clean (001) surface of monoclinic ZrO2, ordered monolayer of the thiol C8H18S (R-SH → RS* + H*, R = octyl, H* on a surface anion), 3.73 molecules per nm², 1 per cell
functional: rev-vdW-DF2
number of gauche bonds in the tails: 0 per cell
mean number of bonds to the surface: 2 per molecule
mean bond length from the molecule's S to the surface's Zr: 2.79 Å

unmodified aluminum (111), ordered monolayer of the amine C10H6F17N (R-NH2 → RNH2*, R = 1H,1H,2H,2H-perfluorodecyl), 3.63 molecules per nm², 1 per cell
functional: rev-vdW-DF2
number of gauche bonds in the tails: 0 per cell
mean number of bonds to the surface: 1 per molecule
bond length from the molecule's N to the surface's Al: 2.14 Å

clean NiAl(110) surface, ordered monolayer of the alcohol C12H26O (R-OH → RO* + ½ H2, R = dodecyl), 4.33 molecules per nm², 1 per cell
functional: rev-vdW-DF2
number of gauche bonds in the tails: 0 per cell
mean number of bonds to the surface: 2 per molecule
mean bond length from the molecule's O to the surface's Al: 1.97 Å

clean TiN(100) surface, ordered monolayer of the carboxylic acid C13H23F3O2 (R-COOH → RCOO* + ½ H2, R = 12,12,12-trifluorododecyl), 3.74 molecules per nm², 1 per cell
functional: rev-vdW-DF2
number of gauche bonds in the tails: 0 per cell
mean number of bonds to the surface: 2 per molecule
mean bond length from the molecule's O to the surface's Ti: 2.08 Å

clean RuAl(110) surface, ordered monolayer of the alcohol C12H26O (R-OH → RO* + ½ H2, R = dodecyl), 3.99 molecules per nm², 1 per cell
functional: rev-vdW-DF2
remark: r2SCAN+rVV10's magnetism here may be an artefact
number of gauche bonds in the tails: 0 per cell
mean number of bonds to the surface: 3 per molecule
mean bond length from the molecule's O to the surface's Al: 2.00 Å
bond length from the molecule's O to the surface's Ru: 2.34 Å

uncoated θ-TaN(0001) whose outermost layer is Ta, ordered monolayer of the phosphonic acid C12H27O3P (R-PO(OH)2 → RPO3H* + ½ H2, R = dodecyl), 4.48 molecules per nm², 1 per cell
functional: rev-vdW-DF2
number of gauche bonds in the tails: 0 per cell
mean number of bonds to the surface: 3 per molecule
mean bond length from the molecule's O to the surface's Ta: 2.23 Å

clean RuO2(110) surface, ordered monolayer of the amine C12H27N (R-NH2 → RNH2*, R = dodecyl), 3.4 molecules per nm², 2 per cell
functional: rev-vdW-DF2
remark: r2SCAN+rVV10's magnetism here may be an artefact; without spin, though the layer may be magnetic
number of gauche bonds in the tails: 0 per cell
mean number of bonds to the surface: 1 per molecule
mean bond length from the molecule's N to the surface's Ru: 2.18 Å

clean α-Al2O3(1-102) surface, ordered monolayer of the thiol C10H5F17S (R-SH → RS* + H*, R = 1H,1H,2H,2H-perfluorodecyl, H* on a surface anion), 2.74 molecules per nm², 2 per cell
functional: rev-vdW-DF2
number of gauche bonds in the tails: 2 per cell
mean number of bonds to the surface: 1.5 per molecule
mean bond length from the molecule's S to the surface's Al: 2.32 Å
bond length from the molecule's F to the surface's Al: 2.08 Å

bare tetragonal SrTiO3(001), TiO2-ended, ordered monolayer of the thiol C10H5F17S (R-SH → RS* + H*, R = 1H,1H,2H,2H-perfluorodecyl, H* on a surface anion), 1.65 molecules per nm², 1 per cell
functional: rev-vdW-DF2
number of gauche bonds in the tails: 1 per cell
mean number of bonds to the surface: 2 per molecule
bond length from the molecule's S to the surface's Ti: 2.35 Å
bond length from the molecule's F to the surface's Ti: 2.45 Å

bare CoSi2(111), ending in a Si-Co-Si trilayer, ordered monolayer of the carboxylic acid C9H18O2 (R-COOH → RCOO* + ½ H2, R = octyl), 5.47 molecules per nm², 2 per cell
functional: rev-vdW-DF2
remark: includes a rearrangement of the surface
number of gauche bonds in the tails: 0 per cell
mean number of bonds to the surface: 2 per molecule
mean bond length from the molecule's O to the surface's Si: 1.85 Å
bond length from the molecule's O to the surface's Co: 1.98 Å